Sn4MgS5 in R-3m, #166, same cell size and shape as Pb4MgS5
functional: DFT-r2SCAN
lowest optical phonon frequency at Γ (imaginary shown as negative): -88.10 cm⁻¹

Pb5Se4Te in R-3m, +1% biaxial strain in the (0001) plane
functional: DFT-PBEsol
lowest optical phonon frequency at Γ (imaginary shown as negative): 30.99 cm⁻¹

Cs2Al2As2S in C2/m, #12
functional: DFT (LDA)
lowest optical phonon frequency at Γ (imaginary shown as negative): 46.10 cm⁻¹

Sb4SSe3Te2 in R3m, #160
functional: rVV10
lowest optical phonon frequency at Γ (imaginary shown as negative): 14.66 cm⁻¹

ZrSn2S3Se3 in P3m1, #156
functional: r2SCAN+D3(BJ)
lowest optical phonon frequency at Γ (imaginary shown as negative): 20.59 cm⁻¹

RbAgSnCl6 in P312, #149, same cell size and shape as CsAgSnCl6
functional: PET-OMat-S (machine-learned potential)
lowest optical phonon frequency at Γ (imaginary shown as negative): 24.63 cm⁻¹

L21 ScCo2Sn
functional: PET-OMat-S (machine-learned potential)
lowest optical phonon frequency at Γ (imaginary shown as negative): 183.4 cm⁻¹

CsNCO in R3m, #160
functional: DFT-PBEsol
lowest optical phonon frequency at Γ (imaginary shown as negative): 90.44 cm⁻¹
direction-averaged optical dielectric constant: 2.145
direction-averaged n(0): 1.465
ne − no: 0.200

HgCd4Se5 in I-4, #82
functional: PET-OMAD-S (machine-learned potential)
lowest optical phonon frequency at Γ (imaginary shown as negative): 34.46 cm⁻¹

Zr2ZnGa5 in Cmmm, #65
functional: PET-MAD-S 1.6 (machine-learned potential)
lowest optical phonon frequency at Γ (imaginary shown as negative): -76.39 cm⁻¹

Ru2TaNbN4 in P3m1
functional: DFT-PBEsol
lowest optical phonon frequency at Γ (imaginary shown as negative): -44.97 cm⁻¹

LiTiRhSi in F-43m, #216
functional: PET-OMAD-S (machine-learned potential)
lowest optical phonon frequency at Γ (imaginary shown as negative): 225.3 cm⁻¹
average lattice thermal conductivity at room temperature: 13.64 W/(m K)
average lattice thermal conductivity of the isotopically pure crystal at room temperature: 13.91 W/(m K)